With r2SCAN+U, we obtain for CoFeO(AsO4) (C2/c) a largest site-resolved magnetic moment of 3.96 μB, a saturation magnetisation μ_0M_s of 0.00 T and an energy change from FM to the most stable non-FM ordering of -63.2 meV per magnetic atom.

Calculations on trigonal KAg3S2 (#164) with r²SCAN yield a V/N of 27.4 Å^3/atom.